Relaxed structures from a DFT study of C on O's site next to Y on Zr's site in HfZrO4 (Pc); polar orthorhombic phase, Hf and Zr in alternate (001) planes, on the O site with 2 Hf and 1 Zr at a mean 2.11 Å

They can include metastable forms, forms that only their symmetry keeps from distorting, and reference structures, such as a clean host or a free molecule. Many lattices were held, and may come from another functional. Learned potentials proposed many of the starting structures, and made any amorphous part.

A supercell with the defect (1 C, 24 Hf, 95 O, 1 Y and 23 Zr atoms, net moment 1 μB), relaxed in HSE06:
144
Lattice="-5.2731 -10.1022 5.0861 -5.25 5.0511 -10.1482 5.2808 -5.0511 -10.1641" pbc="T T T"
Y -0.107 -1.213 -17.744
O -1.417 -5.061 -16.546
O -1.359 0.302 -16.448
O -2.681 -2.768 -15.989
C -1.283 -2.523 -15.942
Hf -2.44 -6.253 -15.209
Hf 0.232 -3.969 -15.231
Hf -2.441 -0.869 -15.138
O -3.829 -5.226 -13.965
O -1.193 -4.871 -13.971
O -3.863 -0.094 -13.878
O -1.16 0.256 -13.929
O 0.708 -2.883 -13.456
O -4.502 -2.837 -13.507
O -4.548 -7.913 -13.413
O -1.907 -7.232 -13.418
O -1.956 -2.076 -13.309
Zr -2.757 -8.92 -12.663
Zr -0.136 -6.253 -12.679
Zr 2.487 -3.868 -12.698
Zr -2.762 -3.832 -12.692
Zr -0.145 -1.195 -12.677
Zr -5.397 -6.254 -12.644
Zr -2.775 1.249 -12.618
O -1.373 -9.905 -11.39
O -4.03 -5.202 -11.417
O 1.23 -5.223 -11.42
O -1.393 -4.859 -11.416
O 3.873 -4.857 -11.447
O -4.036 -0.172 -11.383
O -1.397 0.194 -11.393
O -3.958 -10.217 -11.343
O -3.341 -7.845 -10.88
O -0.699 -7.24 -10.856
O -3.353 -2.853 -10.874
O 1.923 -2.863 -10.885
O -5.977 -2.218 -10.894
O -0.691 -2.197 -10.856
O -3.344 2.225 -10.877
O -5.953 -7.198 -10.824
Hf 2.83 -6.221 -10.175
Hf -2.44 -1.185 -10.158
Hf -2.451 -11.259 -10.142
Hf -5.029 -8.881 -10.132
Hf 0.209 -8.923 -10.133
Hf -2.427 -6.202 -10.144
Hf -5.08 -3.887 -10.141
Hf 0.187 -3.883 -10.149
Hf -5.079 1.181 -10.147
O -3.822 -10.278 -8.854
O -1.178 -9.927 -8.868
O 1.421 -5.253 -8.888
O -3.815 -5.247 -8.891
O -6.455 -4.875 -8.881
O -1.189 -4.867 -8.888
O 4.003 -4.806 -8.942
O -3.815 -0.264 -8.88
O -6.435 0.128 -8.908
O -1.194 0.183 -8.891
O 3.336 -7.31 -8.519
O 0.726 -2.869 -8.359
O -7.171 -2.222 -8.385
O -1.912 -2.195 -8.352
O -4.489 2.073 -8.43
O -1.927 -12.28 -8.342
O -4.529 -7.907 -8.321
O 0.754 -7.945 -8.307
O -7.189 -7.204 -8.325
O -1.895 -7.235 -8.341
O -4.551 -2.928 -8.33
Zr 2.595 -8.974 -7.699
Zr -0.137 -11.282 -7.586
Zr -2.777 -8.918 -7.591
Zr -0.128 -6.252 -7.627
Zr -5.412 -6.225 -7.602
Zr -8.053 -3.868 -7.604
Zr -2.768 -3.882 -7.607
Zr 2.492 -3.865 -7.642
Zr -5.402 -1.243 -7.606
Zr -0.155 -1.181 -7.622
Zr -2.802 1.167 -7.645
O -4.05 -10.283 -6.311
O 1.201 -10.126 -6.331
O -1.441 -9.939 -6.306
O -4.021 -5.254 -6.329
O -9.308 -5.219 -6.323
O 1.246 -5.231 -6.312
O -6.672 -4.868 -6.321
O -1.385 -4.895 -6.333
O -4.016 -0.22 -6.333
O -1.416 0.184 -6.333
O -3.511 2.279 -5.851
O -0.715 -12.276 -5.773
O -3.312 -7.915 -5.773
O -0.595 -7.274 -5.798
O -5.975 -7.249 -5.795
O -3.334 -2.878 -5.795
O 1.92 -2.86 -5.782
O -8.652 -2.803 -5.838
O -5.973 -2.254 -5.771
O -0.72 -2.196 -5.817
Hf 0.172 -13.979 -5.061
Hf -2.479 -11.302 -5.058
Hf -5.083 -8.922 -5.064
Hf -2.423 -6.23 -5.062
Hf -5.062 -3.899 -5.061
Hf 0.171 -3.843 -5.06
Hf -2.44 -1.195 -5.08
Hf 0.079 -9.001 -5.001
Hf -7.703 -6.206 -5.048
O -3.838 -10.282 -3.8
O -1.216 -9.94 -3.789
O -3.798 -5.253 -3.804
O -9.037 -5.158 -3.831
O -6.43 -4.883 -3.789
O -1.189 -4.882 -3.813
O -3.826 -0.223 -3.796
O -1.212 0.183 -3.825
O -4.563 -7.923 -3.265
O -1.895 -7.264 -3.293
O -7.193 -7.228 -3.263
O -4.562 -2.887 -3.267
O 0.707 -2.82 -3.289
O -1.921 -2.194 -3.298
O -1.94 -12.257 -3.237
Zr -2.811 -8.918 -2.517
Zr -5.422 -6.244 -2.51
Zr -0.15 -6.23 -2.525
Zr -2.788 -3.862 -2.529
Zr -0.159 -1.163 -2.538
O -4.061 -10.288 -1.251
O -1.431 -9.911 -1.25
O -1.43 -4.894 -1.271
O -4.053 -5.238 -1.243
O -0.73 -2.205 -0.775
O -3.392 -7.9 -0.74
O -6.048 -7.268 -0.719
O -3.379 -2.85 -0.747
Hf -2.465 -11.274 0.014
Hf -5.111 -8.928 0.008
Hf -2.457 -6.251 -0.012
O -3.841 -10.258 1.262
O -3.819 -5.265 1.263
O -4.583 -7.91 1.799
